DFT results

1. first intermediate in the aqueous cleavage of the Ge-N bond of Ge(OH)3-NH2 (a cluster model of the oxidised surface of a nitride of Ge) by OH⁻, 3 further explicit waters, etchant at 1 mol/L, associative path; at this point: adduct: ωB97M-V/SMD//B3LYP-D4 Wiberg bond index of the Ge–N bond to the leaving group 0.76, q_IAO(central Ge) 1.66 e, IAO charge q(N) of the leaving atom -0.96 e
2. second transition state in the aqueous cleavage of the Ge-N bond of Ge(OH)3-NHGe(OH)3 (a cluster model of the oxidised surface of a nitride of Ge) by OH⁻, 3 further explicit waters, etchant at 1 mol/L, associative path; at this point: H transfer: ωB97M-V/SMD//B3LYP-D4 Wiberg bond index of the Ge–N bond to the leaving group 0.52, q_IAO(central Ge) 1.68 e, IAO charge q(N) of the leaving atom -0.98 e